First-principles data

Formula & Symmetry & Method & Electron mass (in the ab plane) [m_e] & Electron mass (along c) [m_e] \\
\hline
GdTiSbO₆ & No. 149 & r2SCAN meta-GGA & 0.90 & 3.5 \\